First-principles data

Interstitial Rh in α-Al2O3 (space group R-3c) (charge +2, spin 1/2, about Ci symmetry, nucleus: Rh with 6 O at 2.01 to 2.16 Å and 2 Al at 2.27 to 2.28 Å, part of the defect and with the most spin) was studied in DFT-HSE06 (remark: transition-metal guests' couplings missed their lab check; the orbital term is left out, and may be large), where its ¹⁰³Rh isotropic hyperfine parameter a equals 42.9 MHz and its anisotropic ¹⁰³Rh hyperfine constant b (A∥ = a + 2b) equals -25.0 MHz.

Rh in an interstitial position (Rh_i) in 4H-SiC (4H polytype, charge +2, spin 1/2, about Cs symmetry, nucleus: Rh with 6 C at 2.16 to 2.32 Å and 5 Si at 2.16 to 2.63 Å, part of the defect and with the most spin) was studied in DFT-HSE06 (remark: transition-metal guests' couplings missed their lab check; the orbital term is left out, and may be large), where its ¹⁰³Rh isotropic hyperfine parameter a equals 40.7 MHz and its anisotropic ¹⁰³Rh hyperfine constant b (A∥ = a + 2b) equals -18.5 MHz.